InPt2Ba5 [I4/mcm] by r²SCAN → electric field gradient V_zz at Pt -16.3 ×10²¹ V/m², asymmetry parameter η of the Pt EFG tensor 0.26, electric field gradient V_zz at In -4.20 ×10²¹ V/m², asymmetry parameter η of the In EFG tensor 0.00, magnitude of C_Q(In) 78.5 MHz, highest-frequency In NQR line 13.1 MHz
Sb4Se3S3 [P21/m] by r2SCAN+rVV10 and r2SCAN → polaron mass for electrons 0.66 m₀
ZnCr2Se4 [Fd-3m], neutral Cr vacancy, Cr-rich by r²SCAN (remark: ends as Zn on Cr's site, 4.4 Å from a vacancy of Zn) → defect formation energy 4.11 eV
Ga2IrLa6 [Amm2] by r²SCAN → electric field gradient V_zz at Ir 13.1 ×10²¹ V/m², asymmetry parameter η of the Ir EFG tensor 0.54, magnitude of C_Q(Ir) 258 MHz, highest-frequency Ir NQR line 135 MHz
SnMgN2 [I-42d], N interstitial by r2SCAN with HSE06 band edges → (+/2+) double donor level above the valence band 0.65 eV
Cs3Ca2Cl6 [I4/mmm] by r2SCAN+rVV10 → calculated VBM–CBM gap 1.27 eV
GaCr2V [P42/mmc] by r²SCAN → atomic volume 14.1 Å³/atom
IrCuIn4 [P4/mmm], 193Ir Mössbauer spectrum by r²SCAN → electric quadrupole splitting at the iridium nucleus -0.20 mm/s, electric field gradient V_zz at Ir -1.33 ×10²¹ V/m², asymmetry parameter η of the Ir EFG tensor 0.00
AlGaS3 [Cmc21] by r2SCAN+rVV10 → rms atomic displacement of gallium per Cartesian direction at 0 K 0.043 Å, rms atomic displacement of aluminum per Cartesian direction at 0 K 0.053 Å, rms atomic displacement of sulfur per Cartesian direction at 0 K 0.050 Å
Hg2TlLiI6 [R-3] by r2SCAN+rVV10 → highest-frequency Hg NQR line 242 MHz
CaCN2 [R-3m], Ca interstitial, at the chemical potential limit most favorable to the defect by r2SCAN with HSE06 band edges (remark: further charges may be stable) → formation energy E_f of the defect with charge +1 for a Fermi level at the top of the valence band -0.29 eV
Ir2PtNa2Se6 [C2/m], 193Ir Mössbauer spectrum by r²SCAN → electric quadrupole splitting at the iridium nucleus 1.61 mm/s, electric field gradient V_zz at Ir 10.3 ×10²¹ V/m², asymmetry parameter η of the Ir EFG tensor 0.24
Tb3ONSe2 [C2/m], Se on the N site, at the chemical potential limit most favorable to the defect by r2SCAN with HSE06 band edges (remark: further charges may be stable) → energy of defect formation with the Fermi level at the gap centre 0.38 eV
MgSe2O5 [Pbcn], V on Mg's site, in the growth that favours it most by r2SCAN with HSE06 band edges → formation energy E_f of the defect with charge -3 for a Fermi level at the top of the valence band 12.95 eV
MgFeSn4 [I4/mcm] by r2SCAN + spin-orbit coupling → Fe orbital moment for magnetization along the c axis 0.094 μB, orbital moment of Fe for a-axis magnetisation 0.091 μB
RhLa2Ba [R3m] by r²SCAN → D(E_F) 0.75 per eV per atom
Ir (111) coating on LiTaO3 (11−20) by r2SCAN+rVV10 with HSE06 band edges → n-type barrier height 2.06 eV
Ca4GeN4 [P21/c], Ge interstitial, at the chemical potential limit most favorable to the defect by r2SCAN with HSE06 band edges → formation energy E_f of the defect with charge +2 for a Fermi level at the top of the valence band 0.34 eV
F-43m CuBr(100) on P-4m2 InGaP2(001) [zincblende (100)], fit 4 by r2SCAN+rVV10 with dielectric-dependent hybrid r2SCAN band edges (remark: not checked against measurements) → valence band offset (film relative to the substrate) 0.08 eV
La6RhIn2 [P-62m] by r²SCAN → electric field gradient V_zz at Rh 14.0 ×10²¹ V/m², asymmetry parameter η of the Rh EFG tensor 0.16, electric field gradient V_zz at In 15.7 ×10²¹ V/m², asymmetry parameter η of the In EFG tensor 0.04, magnitude of C_Q(In) 293 MHz, highest-frequency In NQR line 48.9 MHz
Sc2Ca2Si2O [I4/mmm] by HSE06 + spin-orbit coupling → intrinsic Seebeck coefficient along the a axis at 300 K -66 μV K⁻¹, intrinsic Seebeck coefficient along the a axis at 600 K -38 μV K⁻¹, intrinsic Seebeck coefficient along the a axis at 900 K -21 μV K⁻¹, S_c (undoped, 300 K) 78 μV K⁻¹, S_c (undoped, 600 K) 106 μV K⁻¹, S_c (undoped, 900 K) 117 μV K⁻¹
Sb3SeS3 [P-1] by r2SCAN + spin-orbit coupling (remark: The undoped crystal's own electrons and holes change the coefficient by 10 μV/K or more up to 10²¹ per cm³ at 300 K, up to 10²¹ at 600 K and up to 10²¹ at 900 K, and the second set's often at heavier doping and lower temperature too. Those values, of which some even have their sign reversed, hang on the overlap, and on giving electrons and holes the same relaxation time. r2SCAN can close a real gap. HSE06 gives these bands no gap) → S (undoped, τ ∝ 1/DOS, 300 K) -1 μV K⁻¹
amorphous As0.18Te0.38Se0.44 by r2SCAN with HSE06's shift → calculated E_g (Tauc) 1.109 eV, refractive index at 1550 nm 3.335
monoclinic NbAlO4, Nb on the Al site by r2SCAN with HSE06 band edges (remark: further charges may be stable) → 300 K emission peak width (FWHM) for capture of a VBM hole by the +1 charge state 0.57 eV